First-principles data

CuGaO2 in Pna21 was studied in r2SCAN, where its E_form equals -1.34 eV/atom.
InWN3 in R3m was studied in r2SCAN, where its average volume per atom equals 12.4 Å3/atom.
Within r2SCAN, Cu2Ga2O5 in P-1 is found to have an average volume per atom of 10.7 Å3/atom.
Within r2SCAN+rVV10, a (111) slab of MgTi2Te4 in Fd-3m is found to have a γ_surf of 0.51 J/m^2.
Within r2SCAN, NiPd11Tl4H3 in P4mm is found to have an average volume per atom of 14.1 Å3/atom.
Mo2CrB2 in P4/mbm was studied in r2SCAN, where its crystal density equals 8.34 g/cc, its formation energy ΔE_cp relative to the most competing phases equals -8 meV per atom, its atomisation energy per atom equals 5.85 eV/atom and its Fermi-level density of states equals 0.50 per eV per atom.
BaCoTe3 in P4mm was studied in r2SCAN, where its E_form equals -0.75 eV/atom.
Within r2SCAN+U, CuFeRh2O5 in P-6m2 is found to have an average volume per atom of 11.3 Å3/atom.